At the HSE06 level, Li4ZnCdGe2S8 (Amm2) (remark: doubtful: it includes the strain energy of another functional's geometry) shows a Li$_2$CdGeS$_4$–Li$_2$ZnGeS$_4$ mixing energy (I-42m endmembers as reference) of 5.050 meV atom⁻¹.